First-principles data

| Compound | Symmetry | Case | Theory | Remark | Result |
|---|---|---|---|---|---|
| monoclinic CaTa₂O₆ | C2/m | evaluated at temperature T = 300 K | r2SCAN | - | lattice thermal conductivity κL 7.7 W m⁻¹ K⁻¹; lattice thermal conductivity κl in the absence of isotopic disorder 7.7 W m⁻¹ K⁻¹; lattice thermal conductivity at a grain size of 100 nm 5.2 W m⁻¹ K⁻¹; lattice thermal diffusivity 3.4 mm²/s; constant-volume volumetric heat capacity ρc_v 2.27 MJ/(m³ K); heat-capacity-weighted anharmonic phonon linewidth as a percentage of frequency 1.8 |
| rhombohedral ordered CdTe₀.₂₅Se₀.₇₅ | R3m | - | r2SCAN + spin-orbit coupling | The undoped crystal's own electrons and holes change the coefficient by 10 μV/K or more up to 10¹⁹ per cm³ at 600 K and up to 10¹⁹ at 900 K, and the second set's often at heavier doping and lower temperature too. Those values, of which some even have their sign reversed, hang on the gap, and on giving electrons and holes the same relaxation time. r2SCAN usually makes a gap too narrow. HSE06 gives these bands a gap of 0.63 eV | electrical conductivity per relaxation time σ/τ of the undoped material at 300 K 0.0061 ×10¹⁸ per Ω m s; electrical conductivity per relaxation time σ/τ of the undoped material at 600 K 0.19 ×10¹⁸ per Ω m s; electrical conductivity per relaxation time σ/τ of the undoped material at 900 K 0.70 ×10¹⁸ per Ω m s |